Calculated properties

Within r2SCAN, substitutional Zr on the In site (ZrIn) in bixbyite indium oxide (space group Ia-3, no. 206) (charge state +1, at the In site coordinated by 6 O at 2.13–2.23 Å) (remark: such values missed their lab check, which had only other elements) is found to have an initial-state contribution to the In 3d XPS binding-energy shift from the pristine crystal, averaged over 6 atoms 3.4 Å from the defect centre of 0.41 eV and an initial-state In 3d BE shift vs. pristine bulk (one atom, 3.9 Å from defect center) of 0.32 eV.